First-principles data

* In2Eu3P4 (space group Pnnm, No. 58): rVV10 formation enthalpy -0.88 eV atom⁻¹
* SnZrS3 (space group Pnma, No. 62): r²SCAN+rVV10 (remark: the highest of several in any direction) ωLO(q → 0) 339 cm-1
* AlLiO2 (space group P41212, No. 92): LDA formation enthalpy -3.02 eV atom⁻¹; vs observed: formation enthalpy -1188.7 kJ/mol, or -3.0799 eV/atom (γ, 298.15 K, solution calorimetry)
* B3 BeTe: MS2 C33 105 GPa, C44 54.1 GPa, C66 54.1 GPa